Computed values

We ran HSE06 + Boltzmann transport with a constant mean free path on PdLi3 (Fm-3m) (DFT-r2SCAN optimised crystal structure) (remark: the same calculation in r2SCAN missed its lab check) and found that its initial slope dρ_H/dB of the ordinary Hall resistivity at 295 K (negative if electron-like) is 2.78 ×10⁻¹⁰ m³/C.
When Nb2B3 (Cmcm) (r2SCAN-relaxed structure, c < a < b) is calculated with HSE06 + Boltzmann transport with a constant mean free path (remark: the same calculation in r2SCAN missed its lab check), the initial slope dρ_H/dB of the ordinary Hall resistivity for B ∥ a at 295 K (negative if electron-like) is -0.521 ×10⁻¹⁰ m³/C, the normal Hall coefficient at 295 K (low field along b, negative for n-type conduction) is -0.150 ×10⁻¹⁰ m³/C, the weak-field ordinary Hall constant at 295 K for a c-axis field (positive if hole-like) is -0.811 ×10⁻¹⁰ m³/C and the directionally averaged low-field Hall coefficient R_0 at T = 295 K is -0.494 ×10⁻¹⁰ m³/C.
We ran HSE06 + Boltzmann transport with a constant relaxation time on CrB-type NiZr (r2SCAN-relaxed structure, a < c < b) (remark: the same calculation in r2SCAN missed its lab check on Hall coefficients for a constant mean free path; the lattice has imaginary phonons at 295 K in one or more functionals; a component's sign depends on the scattering that is assumed) and found that its initial slope dρ_H/dB of the ordinary Hall resistivity for B ∥ a at 295 K (negative if electron-like) is -5.04 ×10⁻¹⁰ m³/C, its normal Hall coefficient at 295 K (low field along b, negative for n-type conduction) is -0.365 ×10⁻¹⁰ m³/C, its weak-field ordinary Hall constant at 295 K for a c-axis field (positive if hole-like) is -3.22 ×10⁻¹⁰ m³/C and its directionally averaged low-field Hall coefficient R_0 at T = 295 K is -2.88 ×10⁻¹⁰ m³/C.
When D022 HfGa3 (I4/mmm) (r2SCAN structure) is calculated with LAK + Boltzmann transport with a constant relaxation time (remark: the same calculation in r2SCAN missed its lab check on Hall coefficients for a constant mean free path; the mean Hall coefficient's sign depends on the scattering that is assumed), the initial slope dρ_H/dB of the ordinary Hall resistivity for B ∥ a at 295 K (negative if electron-like) is -0.526 ×10⁻¹⁰ m³/C, the weak-field ordinary Hall constant at 295 K for a c-axis field (positive if hole-like) is 0.574 ×10⁻¹⁰ m³/C and the directionally averaged low-field Hall coefficient R_0 at T = 295 K is -0.160 ×10⁻¹⁰ m³/C.
When LuRh3B2 (P6/mmm) (r2SCAN structure) is calculated with LAK + Boltzmann transport with a constant relaxation time (remark: the same calculation in r2SCAN missed its lab check on Hall coefficients for a constant mean free path; may not be converged; so anisotropic that a polycrystal's value can lie far from the mean), the initial slope dρ_H/dB of the ordinary Hall resistivity for B ∥ a at 295 K (negative if electron-like) is 2.06 ×10⁻¹⁰ m³/C, the weak-field ordinary Hall constant at 295 K for a c-axis field (positive if hole-like) is 1.58 ×10⁻¹⁰ m³/C and the directionally averaged low-field Hall coefficient R_0 at T = 295 K is 1.90 ×10⁻¹⁰ m³/C.
We ran HSE06 + Boltzmann transport with a constant relaxation time on Cr2Ta (Fd-3m) (DFT-r2SCAN optimised crystal structure) (remark: the same calculation in r2SCAN missed its lab check on Hall coefficients for a constant mean free path) and found that its initial slope dρ_H/dB of the ordinary Hall resistivity at 295 K (negative if electron-like) is 2.27 ×10⁻¹⁰ m³/C.
We ran r2SCAN + Boltzmann transport with a constant relaxation time on CaSb2 (P21/m) (relaxed using the r2SCAN functional, b the shortest axis and c the longest) (remark: this method missed its lab check on Hall coefficients for a constant mean free path; without dispersion, so weakly bound layers or chains may lie too far apart; a component's sign depends on the scattering that is assumed; so anisotropic that a polycrystal's value can lie far from the mean) and found that its directionally averaged low-field Hall coefficient R_0 at T = 295 K is 25.1 ×10⁻¹⁰ m³/C.
We ran LAK + Boltzmann transport with a constant relaxation time on V2H (I41/amd) (r2SCAN structure) (remark: the same calculation in r2SCAN missed its lab check on Hall coefficients for a constant mean free path) and found that its initial slope dρ_H/dB of the ordinary Hall resistivity for B ∥ a at 295 K (negative if electron-like) is 1.76 ×10⁻¹⁰ m³/C, its weak-field ordinary Hall constant at 295 K for a c-axis field (positive if hole-like) is 0.934 ×10⁻¹⁰ m³/C and its directionally averaged low-field Hall coefficient R_0 at T = 295 K is 1.49 ×10⁻¹⁰ m³/C.
We ran r2SCAN+SOC + Boltzmann transport with a constant relaxation time on Sn2Li7 (Cmmm) (r2SCAN-relaxed structure, c < a < b) (remark: the same calculation in r2SCAN missed its lab check on Hall coefficients for a constant mean free path; a component's sign depends on the scattering that is assumed; so anisotropic that a polycrystal's value can lie far from the mean) and found that its initial slope dρ_H/dB of the ordinary Hall resistivity for B ∥ a at 295 K (negative if electron-like) is -4.83 ×10⁻¹⁰ m³/C, its normal Hall coefficient at 295 K (low field along b, negative for n-type conduction) is 0.086 ×10⁻¹⁰ m³/C, its weak-field ordinary Hall constant at 295 K for a c-axis field (positive if hole-like) is -18.9 ×10⁻¹⁰ m³/C and its directionally averaged low-field Hall coefficient R_0 at T = 295 K is -7.89 ×10⁻¹⁰ m³/C.
When beta-MoTe2 (relaxed using the r2SCAN functional, b the shortest axis and c the longest) is calculated with LAK + Boltzmann transport with a constant relaxation time (remark: the same calculation in r2SCAN missed its lab check on Hall coefficients for a constant mean free path; without dispersion, so weakly bound layers or chains may lie too far apart; its Fermi surface is small, so slight doping could change this greatly; so anisotropic that a polycrystal's value can lie far from the mean), the directionally averaged low-field Hall coefficient R_0 at T = 295 K is -111 ×10⁻¹⁰ m³/C.
We ran PBEsol + Boltzmann transport with a constant mean free path on rock-salt LuS (Fm-3m) (DFT-r2SCAN optimised crystal structure) (remark: the same calculation in r2SCAN missed its lab check) and found that its initial slope dρ_H/dB of the ordinary Hall resistivity at 295 K (negative if electron-like) is -1.83 ×10⁻¹⁰ m³/C.
We ran r2SCAN + Boltzmann transport with a constant relaxation time on Pd5ZnP (P4/mmm) (r2SCAN structure) (remark: this method missed its lab check on Hall coefficients for a constant mean free path) and found that its initial slope dρ_H/dB of the ordinary Hall resistivity for B ∥ a at 295 K (negative if electron-like) is 1.51 ×10⁻¹⁰ m³/C, its weak-field ordinary Hall constant at 295 K for a c-axis field (positive if hole-like) is -2.07 ×10⁻¹⁰ m³/C and its directionally averaged low-field Hall coefficient R_0 at T = 295 K is 0.319 ×10⁻¹⁰ m³/C.
When La4C2Br5 (Immm) (r2SCAN-relaxed structure, a < b < c) is calculated with HSE06 + Boltzmann transport with a constant mean free path (remark: the same calculation in r2SCAN missed its lab check; without dispersion, so weakly bound layers or chains may lie too far apart; a component's sign depends on the scattering that is assumed; may not be converged; so anisotropic that a polycrystal's value can lie far from the mean; numerically unsure, as it hardly conducts in one direction), the initial slope dρ_H/dB of the ordinary Hall resistivity for B ∥ a at 295 K (negative if electron-like) is 39.5 ×10⁻¹⁰ m³/C, the normal Hall coefficient at 295 K (low field along b, negative for n-type conduction) is -32.0 ×10⁻¹⁰ m³/C, the weak-field ordinary Hall constant at 295 K for a c-axis field (positive if hole-like) is -17.2 ×10⁻¹⁰ m³/C and the directionally averaged low-field Hall coefficient R_0 at T = 295 K is -3.26 ×10⁻¹⁰ m³/C.
We ran HSE06 + Boltzmann transport with a constant mean free path on Re3Ge7 (Cmcm) (r2SCAN-relaxed structure, a < b < c) (remark: the same calculation in r2SCAN missed its lab check; so anisotropic that a polycrystal's value can lie far from the mean) and found that its initial slope dρ_H/dB of the ordinary Hall resistivity for B ∥ a at 295 K (negative if electron-like) is -39.7 ×10⁻¹⁰ m³/C, its normal Hall coefficient at 295 K (low field along b, negative for n-type conduction) is 1.05 ×10⁻¹⁰ m³/C, its weak-field ordinary Hall constant at 295 K for a c-axis field (positive if hole-like) is 1.38 ×10⁻¹⁰ m³/C and its directionally averaged low-field Hall coefficient R_0 at T = 295 K is -12.4 ×10⁻¹⁰ m³/C.
We ran r2SCAN+SOC + Boltzmann transport with a constant mean free path on Al4Pt13Y6 (Im-3m) (DFT-r2SCAN optimised crystal structure) (remark: the same calculation in r2SCAN missed its lab check) and found that its initial slope dρ_H/dB of the ordinary Hall resistivity at 295 K (negative if electron-like) is 2.58 ×10⁻¹⁰ m³/C.
We ran PBEsol + Boltzmann transport with electron-phonon scattering on L12 ZrAl3 (remark: the same calculation in r2SCAN missed its lab check on Hall coefficients for a constant mean free path) and found that its initial slope dρ_H/dB of the ordinary Hall resistivity at 295 K (negative if electron-like) is -1.26 ×10⁻¹⁰ m³/C and its Hall mobility limited by electron-phonon scattering at T = 295 K is 14 cm²/Vs.
We ran LAK + Boltzmann transport with a constant mean free path on ZrPtGa (P-62m) (r2SCAN structure) (remark: the same calculation in r2SCAN missed its lab check; so anisotropic that a polycrystal's value can lie far from the mean; numerically unsure, as it hardly conducts in one direction) and found that its initial slope dρ_H/dB of the ordinary Hall resistivity for B ∥ a at 295 K (negative if electron-like) is 0.141 ×10⁻¹⁰ m³/C, its weak-field ordinary Hall constant at 295 K for a c-axis field (positive if hole-like) is -21.5 ×10⁻¹⁰ m³/C and its directionally averaged low-field Hall coefficient R_0 at T = 295 K is -7.08 ×10⁻¹⁰ m³/C.
We ran PBEsol + Boltzmann transport with a constant mean free path on MoGe2 (Pnma) (relaxed using the r2SCAN functional, b the shortest axis and c the longest) (remark: the same calculation in r2SCAN missed its lab check; a component's sign depends on the scattering that is assumed) and found that its initial slope dρ_H/dB of the ordinary Hall resistivity for B ∥ a at 295 K (negative if electron-like) is 21.8 ×10⁻¹⁰ m³/C, its normal Hall coefficient at 295 K (low field along b, negative for n-type conduction) is -40.8 ×10⁻¹⁰ m³/C, its weak-field ordinary Hall constant at 295 K for a c-axis field (positive if hole-like) is -0.798 ×10⁻¹⁰ m³/C and its directionally averaged low-field Hall coefficient R_0 at T = 295 K is -6.60 ×10⁻¹⁰ m³/C.
We ran LAK + Boltzmann transport with a constant mean free path on V2IrB2 (Pnnm) (r2SCAN structure, axes c < a < b) (remark: the same calculation in r2SCAN missed its lab check; a component's sign depends on the scattering that is assumed; so anisotropic that a polycrystal's value can lie far from the mean) and found that its initial slope dρ_H/dB of the ordinary Hall resistivity for B ∥ a at 295 K (negative if electron-like) is -2.55 ×10⁻¹⁰ m³/C, its normal Hall coefficient at 295 K (low field along b, negative for n-type conduction) is 0.243 ×10⁻¹⁰ m³/C, its weak-field ordinary Hall constant at 295 K for a c-axis field (positive if hole-like) is 0.184 ×10⁻¹⁰ m³/C and its directionally averaged low-field Hall coefficient R_0 at T = 295 K is -0.709 ×10⁻¹⁰ m³/C.
When α-HfSb2 (r2SCAN-relaxed structure, c < a < b) is calculated with r2SCAN + Boltzmann transport with a constant relaxation time (remark: this method missed its lab check on Hall coefficients for a constant mean free path; the mean Hall coefficient's sign depends on the scattering that is assumed; so anisotropic that a polycrystal's value can lie far from the mean), the initial slope dρ_H/dB of the ordinary Hall resistivity for B ∥ a at 295 K (negative if electron-like) is -10.9 ×10⁻¹⁰ m³/C, the normal Hall coefficient at 295 K (low field along b, negative for n-type conduction) is -16.8 ×10⁻¹⁰ m³/C, the weak-field ordinary Hall constant at 295 K for a c-axis field (positive if hole-like) is -47.8 ×10⁻¹⁰ m³/C and the directionally averaged low-field Hall coefficient R_0 at T = 295 K is -25.2 ×10⁻¹⁰ m³/C.
We ran LAK + Boltzmann transport with a constant relaxation time on PtYAs (P63/mmc) (DFT-r2SCAN optimised crystal structure) (remark: the same calculation in r2SCAN missed its lab check on Hall coefficients for a constant mean free path; so anisotropic that a polycrystal's value can lie far from the mean) and found that its initial slope dρ_H/dB of the ordinary Hall resistivity for B ∥ a at 295 K (negative if electron-like) is -2.98 ×10⁻¹⁰ m³/C, its weak-field ordinary Hall constant at 295 K for a c-axis field (positive if hole-like) is 31.5 ×10⁻¹⁰ m³/C and its directionally averaged low-field Hall coefficient R_0 at T = 295 K is 8.51 ×10⁻¹⁰ m³/C.
We ran HSE06 + Boltzmann transport with a constant mean free path on PdTiGe (P-62m) (DFT-r2SCAN optimised crystal structure) (remark: the same calculation in r2SCAN missed its lab check; the mean Hall coefficient's sign depends on the scattering that is assumed) and found that its initial slope dρ_H/dB of the ordinary Hall resistivity for B ∥ a at 295 K (negative if electron-like) is -12.7 ×10⁻¹⁰ m³/C, its weak-field ordinary Hall constant at 295 K for a c-axis field (positive if hole-like) is -15.6 ×10⁻¹⁰ m³/C and its directionally averaged low-field Hall coefficient R_0 at T = 295 K is -13.7 ×10⁻¹⁰ m³/C.
We ran RPBE + Boltzmann transport with electron-phonon scattering on alpha-Mg (remark: the same calculation in r2SCAN missed its lab check on Hall coefficients for a constant mean free path) and found that its initial slope dρ_H/dB of the ordinary Hall resistivity for B ∥ a at 295 K (negative if electron-like) is -0.712 ×10⁻¹⁰ m³/C, its weak-field ordinary Hall constant at 295 K for a c-axis field (positive if hole-like) is -1.13 ×10⁻¹⁰ m³/C, its directionally averaged low-field Hall coefficient R_0 at T = 295 K is -0.850 ×10⁻¹⁰ m³/C and its phonon-limited Hall mobility at 295 K from direction-averaged transport coefficients is 21 cm²/Vs.
We ran r2SCAN+SOC + Boltzmann transport with a constant mean free path on MAX-phase Ti2GeC (DFT-r2SCAN optimised crystal structure) (remark: the same calculation in r2SCAN missed its lab check; a component's sign depends on the scattering that is assumed) and found that its initial slope dρ_H/dB of the ordinary Hall resistivity for B ∥ a at 295 K (negative if electron-like) is -1.58 ×10⁻¹⁰ m³/C, its weak-field ordinary Hall constant at 295 K for a c-axis field (positive if hole-like) is -2.04 ×10⁻¹⁰ m³/C and its directionally averaged low-field Hall coefficient R_0 at T = 295 K is -1.73 ×10⁻¹⁰ m³/C.